Task: estimate the PBEsol result for La2O3 (R-3c).
Answer: formation energy -3.43 eV/atom
In experiments on La2O3 (hexagonal, P-3m1), the formation enthalpy is -428.7 kcal/mol (298.15 K).

Q: What does rVV10 give for TiNb4Mo5 (P4/mmm) (remark: doubtful: it includes the strain energy of another functional's geometry)?
A: The formation energy is -0.07 eV/atom.